DFT results

r2SCAN+rVV10 predicts that Y3AlSb4 (Amm2) has a mean atomic volume of 30.2 Å3/atom. DFT-r2SCAN predicts that copper gallium oxide (Cu3GaO3) (P-1) has a volumetric mass density of 6.22 g/cm³, an energy above the lowest-energy combination of other phases of 140 meV/atom and an E_coh of 4.24 eV per atom. DFT-r2SCAN gives MnCo2Cu2Be2Ga (P4/mmm) a magnetic moment per atom of 0.00 μB/atom. DFT-r2SCAN gives barium titanium tantalum oxide (Ba9TiTa8O27) (P4/mmm) a magnetic moment per atom of 0.01 μB/atom. r2SCAN+rVV10 predicts that GeRu2O7 (C2221) has a formation energy from the elements of -1.32 eV per atom. DFT-HSE06 gives rubidium ruthenium oxide (RbRuO2) (Cmcm) a calculated Eg (direct) of 3.08 eV. HSEsol gives K3W2Br9 (P63/m) a calculated band gap Eg of 2.03 eV. DFT-HSE06 gives KMgCoFe3O8 (P3) a formation energy from the elements of -1.71 eV per atom. DFT-r2SCAN gives gallium ruthenium oxide (GaRuO3) (P-1) a mean atomic volume of 10.2 Å3/atom. r2SCAN+rVV10 predicts that CaSnN2 (Fdd2) has a mean atomic volume of 14.6 Å3/atom. DFT-r2SCAN gives chromium zirconium oxide (CrZr4O8) (P21212) a magnetic moment per atom of 0.00 μB/atom. r2SCAN+rVV10 predicts that CuPdP2O7 (Cc) has a magnetic moment per atom of 0.00 μB/atom. r2SCAN+rVV10 predicts that the (302) surface of CO2 (Pa-3) has a surface energy γ of 0.15 J/m2. DFT-r2SCAN gives strontium zinc tin nitride (Sr2Zn2SnN4) (R-3m) a mean atomic volume of 13.9 Å3/atom. r2SCAN+rVV10 gives rhodium niobium oxide (RhNb2O7) (P4/mbm) a volumetric mass density of 5.23 g/cm³, an energy above the lowest-energy combination of other phases of 227 meV/atom, an E_coh of 6.06 eV per atom and a density of states at the Fermi energy of 0.06 per eV per atom. DFT-HSE06 predicts that lithium tin bromide (LiSnBr3) (R3c) has a calculated Eg (direct) of 3.93 eV. DFT-r2SCAN gives SiB2O5 (Ama2) a magnetic moment per atom of 0.00 μB/atom. r2SCAN+rVV10 predicts that MoMnSb2 (Pnnm) has a volumetric mass density of 8.35 g/cm³, an energy above the lowest-energy combination of other phases of 63 meV/atom, an E_coh of 3.83 eV per atom and a density of states at the Fermi energy of 0.08 per eV per atom. DFT-r2SCAN predicts that ZnGaAsPo (R3m) has a formation energy from the elements of -0.31 eV per atom. DFT-r2SCAN gives barium zirconium phosphide (Ba5Zr2P3) (P2/m) a mean atomic volume of 41.6 Å3/atom. r2SCAN+rVV10 predicts that YScHfSe5 (C2/m) has a volumetric mass density of 5.55 g/cm³, an energy above the lowest-energy combination of other phases of 24 meV/atom and an E_coh of 5.45 eV per atom. DFT-r2SCAN predicts that hexagonal OsB has a formation energy from the elements of -0.26 eV per atom. r2SCAN+U gives CuCoB2O5 (C2/c) a magnetic moment per atom of 0.00 μB/atom. DFT-r2SCAN gives lanthanum copper oxide (LaCu3O6) (P21/c) a volumetric mass density of 5.90 g/cm³ and an E_coh of 4.68 eV per atom. DFT-r2SCAN predicts that Ca5Zr3Ge7TeO28 (Pm) (spin polarization neglected) has a volumetric mass density of 5.38 g/cm³ and an E_coh of 5.65 eV per atom. the learned potential PET-MAD, at its own relaxed structure and not DFT's gives scandium tungsten phosphide (ScWP2) (F-43m) a volume V after geometry optimisation with a machine-learned force field of 16.27 Å3/atom, a ML-potential energy of formation for structures optimised with the same potential of -0.917 eV per atom and a ML-potential decomposition energy (negative if stable, all structures relaxed with the same potential) of 138 meV/atom. DFT-HSE06 gives beryllium nickel aluminum oxide (Be4Ni3Al5O16) (C2/m) a magnetic moment per atom of 0.04 μB/atom. DFT-r2SCAN gives cobalt tin boride (Co10SnB3) (Fm-3m) a volumetric mass density of 8.59 g/cm³, an energy above the lowest-energy combination of other phases of 81 meV/atom, an E_coh of 4.98 eV per atom and a density of states at the Fermi energy of 0.95 per eV per atom. r2SCAN+rVV10 gives bismuth zinc rhodium oxide (BiZn2RhO5) (Pmc21) a magnetic moment per atom of 0.00 μB/atom. DFT-r2SCAN predicts that the (101) surface of Cu2IrWRe2S8 (I-42m) (remark: may be polar) has a surface energy γ of 1.00 J/m2. r2SCAN+rVV10 predicts that Ga2Ge3Bi5 (Pm) has a formation energy from the elements of 0.06 eV per atom. r2SCAN+U gives Li2Cr2[BO2(OH)]3(BO3) (P1) a mean atomic volume of 8.5 Å3/atom.